DFT results

## amorphous In-Ga-Zn oxide (In:Ga:Zn = 4:1:1), O atom (neighbours Zn at 1.91 Å (which has 4 O), In at 2.07 Å (5 O), In at 2.15 Å (4 O); 3.46 Å from the defect) at an O vacancy (charge 0; the missing O was bonded to 3 In and 1 Zn; nearest metals In at 1.9 Å, In at 2.2 Å, Zn at 2.5 Å, In at 2.6 Å and Ga at 3.2 Å)
LAK ΔSCF on r²SCAN geometries results
remark: not checked against measurements; a learned potential made the glass
O 1s XPS binding energy shift vs. the mean over O atoms in the defect-free film: -0.72 eV

## ZrO2 on Si(001) with an interfacial SiO2 layer, O atom (bonded to 3 Zr at 1.94 to 2.27 Å; 2.5 Å from the defect's centre; 3.4 Å into the amorphous ZrO2 from the SiO2/ZrO2 interface nearest the channel's lower face) at interstitial O (charge -2; 3.2 Å into the amorphous ZrO2 from the SiO2/ZrO2 interface nearest the channel's lower face) in a stack
PBEsol ΔSCF on HSE06 geometries results
remark: atoms' shifts narrowly missed their lab check; one small model of the interface; includes a wider rearrangement of the stack; includes this model's interface dipole
ΔEB(O 1s) relative to the average inside the defect-free amorphous SiO2 on the upper channel surface: -1.61 eV
O 1s shift, initial-state part, relative to the mean line inside the defect-free amorphous SiO2 on the upper face of the channel: -0.17 eV
final-state contribution to the O 1s core-level shift, referenced to the mean line in the defect-free amorphous SiO2 on the channel's upper face: -1.44 eV